1. (101) surface of α-cristobalite SiO2 with 4.9 Q³ silanols per nm², reaction O-SiHCl2* + NH3 → O-SiCl2(NH2)* + H2 (co-reactant's ligand exchange; following O-H* + SiHCl3 → O-SiHCl2* + HCl; the grafted Si is bonded to one O of the surface), 1.63 nm² supercell: HSE06-D3(BJ)//r²SCAN+rVV10 with a CCSD(T) cluster correction (remark: not checked against measurements) reactant E_ad (negative for exothermic adsorption) -0.63 eV, energy of reaction ΔE_r (reactants and products both separated) -0.70 eV, ΔE (separated reactants → adsorbed products, before desorption) -0.80 eV, ΔE_des (gaseous product) 0.10 eV